Computed values

1. trigonal SnB₂O₃F₂ in P31m, No. 157, 2D sheet, 5 monolayers: rVV10 (remark: doubtful) electron work function 10.07 eV
2. Ba3Sr in C2/m, (100) surface, 9.2 Å film: r2SCAN meta-GGA electron work function 2.32 eV
3. orthorhombic ScNbB₃ in Cmcm, No. 63, (001) facet, film thickness 6.2 Å: r2SCAN+D3(BJ) electron work function 3.70 eV
4. tetragonal NiCu₄Al₅ in P4/mmm, No. 123, (101) facet, film thickness 5.8 Å: mBEEF electron work function 4.38 eV
5. Ba4IrCuZn2 in P-6m2, (11-20) surface, 8.9 Å film: GAM electron work function 2.59 eV
6. hexagonal NiCo₂Ge₂ in P6̄m2, No. 187, (112̄0) facet, film thickness 3.9 Å: r2SCAN+rVV10 (remark: not the ground state) electron work function 4.81 eV
7. monoclinic FeAs₄ in C2/m, No. 12, (001) facet, film thickness 9.3 Å: optPBE-vdW electron work function 5.00 eV
8. cubic NbW in Fd3̄m, No. 227, (111) facet, film thickness 14.8 Å: HSE06 hybrid DFT electron work function 3.56 eV
9. hexagonal RhAl₃ in P6₃/mmc, No. 194, (0001) facet, film thickness 7.7 Å: HSE06 hybrid DFT electron work function 3.56 eV
10. Cu2Ni3Ge2 in R-3m, (10-11) surface, 10.1 Å film: optPBE-vdW electron work function 4.92 eV
11. trigonal NaRhS₂ in P3̄m1, No. 164, (101̄0) facet, film thickness 9.3 Å: DFT (PBEsol) electron work function 4.68 eV
12. monoclinic Ba₂InTe₄ in P2₁/m, No. 11, (001) facet, film thickness 9.3 Å: HISS (remark: doubtful) electron work function 3.30 eV
13. Ir3Rh, (0001) film, about 11 Å thick, with Zn for the outermost Ir: SG4 electron work function 4.65 eV
14. Mg₃Ga, (111) slab, ≈12 Å thick, Ga → In substitution at the outermost Ga sites: HSE06 hybrid DFT electron work function 3.76 eV
15. orthorhombic Fe₂Pt₃ in Fdd2, No. 43, (100) facet, film thickness 6.9 Å: DFT-LDA electron work function 5.53 eV
16. orthorhombic IrPdGe₂ in Pmn2₁, No. 31, (100) facet, film thickness 10.9 Å: DFT-LDA electron work function 4.91 eV
17. Sc₄GeS₃, (100) slab, ≈8 Å thick, Sc → Y substitution at the outermost Sc sites: r2SCAN meta-GGA (remark: doubtful) electron work function 3.06 eV
18. tetragonal IrPt₄Pd₃ in I4/mmm, No. 139, (100) facet, film thickness 9.7 Å: DFT (PBEsol) electron work function 5.52 eV
19. LaScSe2, (11-20) film, about 12 Å thick (on the ordered crystal's own axes), with Y for the outermost La: DFT (PBEsol) electron work function 3.03 eV
20. Ni2AuSn4 in R-3m, (11-20) surface, 10.5 Å film: DFT (PBEsol) electron work function 4.53 eV
21. TaW2S4Se2, V substituting for Ta in a sheet, 1 in 5: DFT (PBEsol) (remark: doubtful) electron work function 5.38 eV
22. tetragonal TiMn₂Ga₅ in I4/mmm, No. 139, (100) facet, film thickness 5.7 Å: DFT (PBEsol) electron work function 4.50 eV
23. tetragonal Nb₅IrRh₄ in P4/mmm, No. 123, (101) facet, film thickness 5.6 Å: DFT (PBEsol) electron work function 4.21 eV
24. SrMgAl4 in P6/mmm, (10-10) surface, 8.0 Å film: optB88-vdW (remark: doubtful) electron work function 4.62 eV
25. rhombohedral HfPd₃ in R3̄m, No. 166, (0001) facet, film thickness 11.5 Å: DFT-LDA electron work function 5.25 eV
26. tetragonal PtIn₂ in I4/mcm, No. 140, (101) facet, film thickness 8.5 Å: AM05 electron work function 4.11 eV
27. tetragonal ZrRuPdGa in I4̄m2, No. 119, (100) facet, film thickness 6.3 Å: v2-sregTM electron work function 4.15 eV
28. tetragonal YScAs in P4/nmm, No. 129, (101) facet, film thickness 14.4 Å: r2SCAN+SOC electron work function 2.84 eV
29. rhombohedral MnPdS₂ in R3̄m, No. 166, (112̄0) facet, film thickness 7.8 Å: vdW-DF2 electron work function 5.01 eV
30. trigonal Pd₄Cu₃Al₂ in P3̄m1, No. 164, (101̄1) facet, film thickness 9.9 Å: HSE06 hybrid DFT electron work function 4.29 eV
31. SrPdSb, (112̄0) slab, roughly 9 angstroms thick, using the ordered phase's crystallographic axes, outermost antimony atoms replaced by bismuth: MS-PBEl electron work function 3.71 eV
32. tetragonal Ca₆GaAl in I4/mmm, No. 139, (100) facet, film thickness 10.5 Å: HSE06 hybrid DFT electron work function 2.86 eV